First-principles data

We ran r2SCAN+U on Sr4CrMoO8 in C2/m and found that its one-dimensional rms displacement of Sr atoms at 0 K is 0.039 Å, its one-dimensional rms displacement of Cr atoms at 0 K is 0.035 Å, its one-dimensional rms displacement of Mo atoms at 0 K is 0.030 Å and its one-dimensional rms displacement of O atoms at 0 K is 0.059 Å.
When the Y-Ir-Au-In compound Y₃Ir₂AuIn₃ in P6̄2m is calculated with PBEsol + SOC, the superconducting gap Δ is 0.15 meV, the relative spread of the superconducting gap is 28 %, the London magnetic penetration depth is 72 nm, the coherence length ξ is 310 nm, the renormalized Sommerfeld coefficient γ_0(1 + λ_ep) is 25 mJ/(K² mol of formula units) and the total density of states at E_F (spin up + spin down) is 0.77 per eV per atom.
When Al2Se3 in Cc (at 600 K) is calculated with r2SCAN+rVV10, the κ_L is 3.3 W m⁻¹ K⁻¹, the phonon thermal conductivity of the isotopically pure crystal is 3.3 W m⁻¹ K⁻¹, the lattice thermal conductivity κ_L for 100 nm grains is 2.3 W m⁻¹ K⁻¹, the phonon thermal diffusivity is 2.0 mm²/s, the constant-volume heat capacity is 1.63 MJ/(m³ K) and the heat-capacity-weighted relative anharmonic linewidth (% of phonon frequency) is 1.9.
We ran r2SCAN+rVV10 on ZnCdTeSe in R3m (300 K) and found that its lattice contribution to the thermal conductivity along a within one grain of size 100 nm is 3.6 W m⁻¹ K⁻¹, its single-grain lattice thermal conductivity κ_l (b axis, 100 nm grain) is 3.6 W m⁻¹ K⁻¹ and its lattice thermal conductivity along the c axis within a single 100 nm grain is 2.9 W m⁻¹ K⁻¹.